DFT results

Compound & Space group & Case & experimental value & Method & Remark & Result \\
\hline
orthorhombic Nb1 Pt2 Sc1 Sn2 & #31 & - & - & DFT-r2SCAN & - & electron effective mass 0.63 mₑ \\
Ca2AlNbO6 & P21/c & - & - & DFT-HSE06 & - & ΔE$_{f}$ -3.1 eV per atom \\
orthorhombic Pd1 Ta4 & #69 & (001) slab, 11.1 Å slab & - & DFT-HSE06 & - & electronic density of states near the Fermi level (within about 0.2 eV) 0.803 states/eV per atom \\
orthorhombic Ba1 Ga4 O7 & #31 & Ge-on-Ga substitution (Ge$_\text{Ga}$) (site 2 of 2), 1/16 substitution & - & r²SCAN+rVV10 & doubtful: it includes the strain energy of another functional's geometry & substitution energy E$_{sub}$ 2.5 eV \\
baddeleyite-type TaNO & - & Se-on-Ta substitution (Se$_\text{Ta}$), 1/8 substitution & undoped TaNO (P21/c): band gap 2.4 eV & DFT-HSE06 & - & theoretical largest energy gap near the Fermi level 1.377 eV; theoretical E$_{LUMO}$ − E$_{HOMO}$ 1.199 eV; net spin magnetisation per cell 1 μ_B; largest local magnetic moment (spin contribution) 0.554 μ_B \\
orthorhombic Nb2 S8 V1 W1 & #25 & - & - & HSE06+D3(BJ) & - & theoretical band gap 0.0 eV \\
Sr2Ta2O7 & C2/m & (110) surface, 11.2 Å film & - & DFT-HSE06 & - & surface energy 0.5 J/m² \\
monoclinic Au4 Cu1 Pd3 & #12 & neutral Cu vacancy defect (v$_\text{Cu}$), periodic cell with 32 atoms & - & DFT-HSE06 & doubtful: the average over energy may be far from the value at the Fermi level itself, and can even change the other way & electronic density of states near the Fermi level (within about 0.4 eV) 0.276 states/eV per atom \\
delta-Al3Ni2 & P-3m1 & Pb substituting for Al (11-fold site), 1 in 18 & - & MS-PBEl & doubtful: it includes the strain energy of another functional's geometry & substitution energy E$_{sub}$ 1.6 eV \\
tetragonal Ga4 Ge3 Sr2 Zn1 & #115 & neutral Ge-on-Ga antisite (Ge$_\text{Ga}$) (site 1 of 3), periodic cell with 40 atoms & - & DFT-HSE06 & - & electronic density of states near the Fermi level (within about 0.4 eV) 0.232 states/eV per atom \\
In5Al3As8 & Pm & neutral As vacancy (site 8 of 8), 32-atom cell & - & DFT-r2SCAN & doubtful: the moment doesn't fit the electron count, so bands are partly filled on this k-mesh & net spin magnetisation per cell 0.889 μ_B; largest local magnetic moment (spin contribution) 0.097 μ_B \\
Sc6S5 & C2/m & neutral S interstitial, 33-atom cell, S-rich & - & PET-OMat-S (machine-learned potential) & - & defect formation enthalpy ΔH$_{f}$ -3.6 eV \\
monoclinic C7 Nb3 Ta2 Ti2 & #8 & neutral C vacancy defect (v$_\text{C}$) (site 3 of 7), 42-atom simulation cell, with respect to the elemental phases & - & MS-B86bl & doubtful: it includes the strain energy of another functional's geometry & defect formation enthalpy ΔH$_{f}$ 0.2 eV \\
I2 Pb3 S2 & - & slab cut parallel to the (110) plane, ~12 Å thick, indexed on the ordered crystal's axes, outermost Pb replaced by Sr & - & DFT-PBEsol & - & ionization potential 5.7 eV \\
Bi2O2Se & I4/mmm & Te substituting for Se, 1 in 5 & - & AM05 & - & theoretical largest energy gap near the Fermi level 0.295 eV; theoretical E$_{LUMO}$ − E$_{HOMO}$ 0.295 eV \\
PdIn2 & - & (111) film, about 7 Å thick, with Al for the outermost In & - & OFR2 & - & vacuum work function 4.1 eV \\
Ti2Mo3 & R-3m & Cr substituting for Mo (8-fold site), 1 in 21 & - & DFT-HSE06 & - & electronic density of states near the Fermi level (within about 0.4 eV) 0.810 states/eV per atom \\
Ba6Ag5Ga & C2/m & neutral Ba vacancy (14-fold site), 24-atom cell & - & vdW-DF3-opt2 & doubtful: the cell, or its vacuum, may be too small for this result & electronic density of states near the Fermi level (within about 0.4 eV) 0.765 states/eV per atom \\
monoclinic S6 Ta1 W2 & #8 & - & - & r²SCAN+rVV10+SOC & - & electronic density of states near the Fermi level (within about 0.2 eV) 0.256 states/eV per atom \\
monoclinic Ba2 Ca1 Te4 Y1 & #10 & La-on-Y substitution (La$_\text{Y}$), 1/4 substitution & - & DFT-r2SCAN & - & substitution energy E$_{sub}$ -0.5 eV \\
Cl3 Fr1 Tl1 & - & slab cut parallel to the (110) plane, roughly 8 angstroms thick & - & DFT-HSE06 & - & E$_{vac}$ − E$_{CBM}$ 4.2 eV \\
hexagonal C1 Ni1 Ti1 & #189 & Si-on-C substitution (Si$_\text{C}$) (next to 3 Ni and 6 Ti), 1/9 substitution & - & DFT-r2SCAN & - & a-axis lattice constant 5.695 angstrom; unit-cell edge length c 3.221 angstrom; average distance from the dopant site to its 9 nearest neighbors 2.392 angstrom; change in average atomic volume 4.048 % \\
tetragonal Fe2 Ti1 Zr1 & #123 & Nb-on-Ti substitution (Nb$_\text{Ti}$), 1/8 substitution & - & DFT-r2SCAN & - & a-axis lattice constant 3.050 angstrom; unit-cell edge length c 6.138 angstrom; average distance from the dopant site to its 8 nearest neighbors 2.593 angstrom; change in average atomic volume 0.514 % \\
rhombohedral Cr2 Hf1 N4 Zr1 & #160 & - & - & DFT-r2SCAN & - & electronic density of states near the Fermi level (within about 0.4 eV) 0.235 states/eV per atom; spin polarisation near the Fermi level -31.27 %; largest local magnetic moment (spin contribution) 2.654 μ_B \\
monoclinic Se3 Te1 W2 & #10 & - & - & TASK & - & hole conductivity effective mass (directional harmonic mean) 0.890 mₑ \\
monoclinic Ba1 In1 Pd1 & #12 & (010) slab, 7.1 Å slab & - & DFT (LDA) & - & vacuum work function 2.6 eV \\
MgHgSe2 & P1 & Zn substituting for Hg (site 1 of 2), 1 in 8 & - & PET-OMat-S+D3(BJ) (machine-learned potential) & - & substitution energy E$_{sub}$ -0.9 eV \\
Cu2MoCl6 & R-3 & sheet, 1 layer & - & PBEsol+SOC & - & vacuum work function 5.7 eV \\
tetragonal Ca1 Ga1 In1 Pd2 & #129 & - & - & PET-OMat-S (machine-learned potential) & - & lowest zone-center optical phonon frequency (negative if imaginary) 39.81 1/cm \\
rhombohedral Co1 Fe2 Mn2 & #160 & (11$\bar{2}$0) slab, 7.3 Å slab & - & DFT-PBEsol & doubtful & magnetic moment per atom 0.7 μ_B/atom \\
triclinic Ba1 I4 & #2 & (100) slab, 23.0 Å slab & - & DFT-r2SCAN & - & ⟨d$_{NN}$⟩ 3.139 angstrom; vertical distance between the film's topmost and bottommost nuclei 22.34 angstrom; closest atom–atom distance 2.902 angstrom \\
TiSi & Cmmm & (010) surface, 6.2 Å film & - & PET-OMat-S (machine-learned potential) & - & surface energy 1.0 J/m² \\